First-principles data

Crystal & System & Theory & Remark & Result \\
\hline
α-cristobalite SiO$_{2}$(101) with a single-silanol density of 4.9 nm⁻² & band of the bend of OH bonded to Si (mixed with the Si-O stretch of OH bonded to Si; motion of the slab's own bonds; the 4th highest in wavenumber of 6 such; one mode per cell) at the reacting site before the step Si-O-H* + HfCl4 → Si-O-HfCl3* + HCl (earlier: SiCl4 binds at O-H and loses Cl as HCl, then H2O replaces the grafted group's Cl with OH, releasing HCl (three times)), cell area 1.6 nm² & GGA-PBEsol & not checked against measurements; rough, from few k-points & infrared intensity (per cell, summed over both in-plane directions) 42 km/mol \\
hydroxylated monoclinic HfO$_{2}$($\bar{1}$11) with 2.3 terminal and 2.3 bridging OH/nm² & reaction O-ZnEt* + H2O → O-Zn(OH)* + C2H6 (co-reactant's ligand exchange; following O-H* + ZnEt2 → O-ZnEt* + C2H6; the grafted Zn is bonded to one O and one OH of the surface), 1.31 nm² surface cell & r2SCAN+rVV10 & not checked against measurements & adsorption energy before reaction (negative if bound) -1.39 eV; reaction energy (from the separated reactants to the separated products) -1.21 eV; reaction energy (from the separated reactants to the adsorbed products, before desorption) -1.62 eV; desorption energy of the gaseous product 0.41 eV \\